First-principles data

formula  method  remark  dissociation energy at 0 K [eV]
In(O2CH) → In + O2CH (gas phase)  ωB97M-V//ωB97X-D3(BJ)  not checked against measurements  4.51